{"compound": "Bi3CuO5", "space_group": "#11", "system": "(001) surface", "method": "r2SCAN+U+rVV10", "ionization energy [eV]": 4.49}